Compound, Case, Theory, "q_Ir (Hirshfeld, product 1) [e]", Length of the hydrogen–hydrogen bond formed in the second reaction product [Å], Mayer bond order between the two newly bonded H atoms of the second product
the gas-phase abstraction Ir(EtCp)(chd) + H → Ir(cyclo[CH2CHCHCHCHCH])(EtCp) + H2, "chd: 1,3-cyclohexadiene", ωB97X-D3(BJ), 0.15, 0.76, 1.00